Calculated properties

[PET-OMat-S (machine-learned potential)] Al₃InPAsSb₂ (space group Amm2, No. 38): Hill shear modulus = 29.72 GPa, Young's modulus (Voigt–Reuss–Hill average) = 75.39 GPa, max. Γ phonon freq. (computed cell) = 342.4 1/cm, mixing energy relative to Al₄PAsSb₂ and In₄PAsSb₂ in the Amm2 structure = 19.94 meV/atom, polycrystalline Poisson's ratio ν (Hill average) = 0.268, hardness (Vickers, empirical estimate) = 4.488 GPa
[HSEsol] Hf4NbCN4 (space group R3m): D(E) averaged from about 0.4 eV below to about 0.4 eV above EF = 0.284 states/eV per atom
[HSE06] V₅W₁₁ (space group P4/mmm, No. 123), neutral tungsten vacancy defect (Va_W) (site 3 of 4), 32-atom cell, W-rich (remark: doubtful: it includes the strain energy of another functional's geometry): E_f = 4.88 eV
[HSE06] Ge₂Si₂C (100) surface (space group Imm2, No. 44), 7.1 Å film (remark: doubtful: it includes the strain energy of another functional's geometry): E_surf = 1.31 J m-2
[rVV10] Zr₂TaSeS₄Te (space group Cm, No. 8): computed energy band gap = 0.00 eV
[GGA-PBEsol] K₂Cd₂STe₂ (space group C2/m, No. 12): B0 = 19 GPa
[SevenNet-l3i5 (machine-learned potential)] ScZn₂ (space group P6₃/mmc, No. 194), cadmium at the zinc position (CdZn) (6-fold site), 1 in 24: ΔE_sub = 0.38 eV
[mBEEF] ScAlGe (100) surface (space group Cmcm, No. 63), 5.9 Å film (remark: doubtful): D(E) averaged from about 0.2 eV below to about 0.2 eV above EF = 0.518 states/eV per atom
[GGA-PBEsol] Cs₃H₂F (space group P-3m1, No. 164), neutral cesium vacancy defect (VCs) (next to 3 F and 3 H), 24-atom cell (remark: doubtful: the moment doesn't fit the electron count, so bands are partly filled on this k-mesh): computed largest Eg near the Fermi energy = 2.692 eV, computed HOMO-LUMO gap = 0.000 eV
[r²SCAN] IrCuZn6 (space group Pmm2), neutral Ir-on-Zn antisite (site 3 of 4), 32-atom cell: mean outward relaxation of the nearest neighbours around the defect = -0.007 angstrom, maximum host-atom displacement = 0.098 angstrom
[LDA] ZrSn₃S₇Se (space group Pm, No. 6): computed smallest direct gap = 0.616 eV
[r²SCAN] TaNb2Rh3 (space group P4/mmm), neutral Ta-on-Nb antisite, 24-atom cell, from the pure elements: E_f = -0.08 eV
[GGA-PBEsol] Cu₃BiSe₄ (space group Pmn2₁, No. 31), cadmium at the copper position (CdCu) (site 1 of 2), 1 in 12: ΔE_sub = -0.56 eV
[HSEsol] V₄Cr₂Mn₃ (10-11) surface (space group P-3m1, No. 164), 12.6 Å film: E_vac − EF = 3.86 eV
[GGA-PBEsol] CaScB4 (space group P6/mmm), (11-20) surface, 6.3 Å film: E_surf = 2.29 J m-2
[PET-OMat-S (machine-learned potential)] InGa4AlSb6 (space group P2), neutral Sb vacancy (next to 4 Ga), 24-atom cell, from the pure elements: E_f = 2.40 eV
[GGA-PBEsol] MgCd₂Y₃Cu₃ (space group Amm2, No. 38): average volume per atom = 20.2 A^3/atom
[GGA-PBEsol] BaSr₃Pd (110) surface (space group Cmc2₁, No. 36), 22.2 Å film: average distance from each atom to its closest neighbor = 2.975 angstrom, geometric slab thickness excluding atomic radii = 20.97 angstrom, closest atom–atom distance = 2.911 angstrom
[LDA] Ag₂CuSnSe₄ (space group I-4, No. 82), neutral tin vacancy defect (VSn), 32-atom cell, from the pure elements (remark: doubtful: it includes the strain energy of another functional's geometry): E_f = 3.91 eV
[HSE06] RePtFe₂ (space group C2/m, No. 12) (remark: not the ground state): net magnetization = 1.41 μB per atom
[r²SCAN] Ti₂Rh₆B (111) surface (space group Fm-3m, No. 225), 13.5 Å film: E_vac − EF = 5.21 eV
[GGA-PBEsol] TaAg₃Pt (space group Cm, No. 8): B0 = 171 GPa
[GGA-PBEsol] TiVO₄ (110) surface (space group Pmma, No. 51), 5.3 Å film: net magnetization = 0.16 μB per atom
[mBEEF] γ-H₄NBr, atomically thin sheet, 1 layer: hole effective mass (harmonic mean over directions) = 6.652 m_e